When BaNiZn2Ga in P4/mmm is calculated with r2SCAN, the abs. cross section per particle volume (small sphere in water, 400–700 nm) is 13 μm²/μm³ and the abs. cross section per particle volume (small sphere in water, 700–1350 nm) is 4.4 μm²/μm³.
When Np2ZnRb2S6 in C2/m is calculated with r2SCAN+rVV10, the electron density-of-states effective mass is 9.4 m_0, the effective density of states for electrons at T = 300 K is 7.2e+20 cm⁻³, the CB1–CB2 separation within the CBM spin channel is 0.03 eV, the effective mass (holes) is 26 m_0, the mdh* is 13 m_0 and the 300 K effective density of valence-band states NV is 1.2e+21 cm⁻³.
We ran r2SCAN shifted to the HSE06 gap on 3R-copper scandium oxide and found that its n(0) is 2.19, its ion-clamped dielectric constant is 4.81, its optical constant n at 589 nm is 2.30, its long-wavelength Δn is 0.158, its birefringence (λ = 589 nm) is 0.201 and its Abbe number Vd is 15.
We ran r2SCAN+rVV10 shifted to the HSE06 gap on diyttrium tritelluride in R-3 and found that its calculated absorption onset relative to the band gap is 0.37 eV, its direct absorption edge (α = 10 μm⁻¹) is 2.30 eV, its linear absorption coefficient (direct transitions, 589 nm) is 3.4 per μm and its ideal solar cell efficiency for a 0.5 μm thick absorber with direct absorption only is 19.0 %.
We ran r2SCAN+rVV10 on C7H13NO2S2 in P21 and found that its shear modulus is 8.5 GPa, its elastic modulus (E) is 21.3 GPa, its lateral contraction ratio ν is 0.25, its theoretical density is 1.57 g/cm^3, its bulk modulus (K) is 14.1 GPa and its universal anisotropic index is 1.2.
When the Mössbauer hyperfine parameters of 99Ru in Ru2CaRbO8 in P-3m1 is calculated with r2SCAN, the Ru isomer shift δ (vs. Ru metal) is 0.61 mm/s, the electric quadrupole interaction parameter eQV_zz for ruthenium is 0.19 mm/s, the electric field gradient (EFG) Vzz at ruthenium nuclei is 2.50 ×10²¹ V/m² and the Ru quadrupolar asymmetry parameter ηQ is 0.00.
We ran r2SCAN+U on CoZnGe2O6 in P21/c and found that its CBM effective mass is 0.34 m_0.
When ScHgCl3 in R-3 is calculated with r2SCAN+rVV10 shifted to the HSE06 gap, the refractive index for 589 nm light polarised normal to the c axis is 2.11 and the refractive index along the c axis at 589 nm is 2.05.
When Rb4GeSiSe6 in Cm is calculated with r2SCAN+rVV10, the electron density-of-states effective mass is 1.3 m_0, the effective density of states for electrons at T = 300 K is 3.5e+19 cm⁻³, the energy separation to the next conduction band is 0.98 eV, the effective mass (holes) is 2.2 m_0, the mdh* is 2.1 m_0 and the 300 K effective density of valence-band states NV is 7.5e+19 cm⁻³.
We ran r2SCAN+rVV10 on ThCu2Tl2Te4 in C2/m and found that its electric field gradient (EFG) Vzz at thallium nuclei is 2.75 ×10²¹ V/m², its Tl quadrupolar asymmetry parameter ηQ is 0.86, its electric field gradient (EFG) Vzz at copper nuclei is 1.23 ×10²¹ V/m², its Cu quadrupolar asymmetry parameter ηQ is 0.26, its Cu quadrupolar coupling constant CQ (absolute value) is 6.56 MHz and its max. NQR freq. (Cu) is 3.32 MHz.
When CrTlGe2Cl8 in P-3 is calculated with r2SCAN+U+rVV10, the electric field gradient (EFG) Vzz at germanium nuclei is -17.4 ×10²¹ V/m², the Ge quadrupolar asymmetry parameter ηQ is 0.00, the Ge quadrupolar coupling constant CQ (absolute value) is 82.7 MHz and the max. NQR freq. (Ge) is 13.8 MHz.
We ran r2SCAN on Ru2NbY in P4/mmm and found that its C11 is 310 GPa, its C12 is 98.5 GPa, its C13 is 113 GPa, its C33 is 244 GPa, its C44 is 59.7 GPa and its C66 is 56.8 GPa.
We ran r2SCAN on Al4Ti2Hf3 in C2/m and found that its abs. cross section per particle volume (small sphere in water, 400–700 nm) is 12 μm²/μm³ and its abs. cross section per particle volume (small sphere in water, 700–1350 nm) is 4.9 μm²/μm³.
When Zr4Rb5F21 in P21 is calculated with r2SCAN shifted to the HSE06 gap, the index of refraction at 44° to the a-axis for a wavelength of 589 nm is 1.48, the RI at 589 nm (36° from the c axis) is 1.49 and the refractive index along the b axis at 589 nm is 1.50.
We ran r2SCAN on SrPdGeO5 in C2/c and found that its formation energy per atom is -1.71 eV atom⁻¹.
We ran r2SCAN on SnGa2K2 in I4/mmm and found that its average volume of potassium atoms by Bader partitioning is 26.1 Å^3, its average volume of gallium atoms by Bader partitioning is 25.8 Å^3 and its average volume of tin atoms by Bader partitioning is 54.3 Å^3.